PBEsol gives Rh substituting for Pd in LaPd2F8 (C2/m) (1 in 6) (remark: doubtful: the cells may be in different spin or electronic states, so their differences needn't come from the stated change) a substitution energy E_sub of -0.6 eV.

PET-OMat-S (machine-learned potential) predicts that the Ag_Tl defect (site 2 of 2) in AuTlSb (Pna21) (sublattice concentration 1/8) has a substitution energy E_sub of 0.6 eV.

PET-OMAD-S (machine-learned potential) predicts that the Y_Ti defect in MoSi2-type Ti2Pd (sublattice concentration 1/18) has a substitution energy E_sub of 1.0 eV.

HSE06 predicts that the S_Cl defect (site 2 of 2) in KLaIn2Cl6 (R3) (sublattice concentration 1/18) (remark: doubtful: it includes the strain energy of another functional's geometry) has a substitution energy E_sub of 2.1 eV.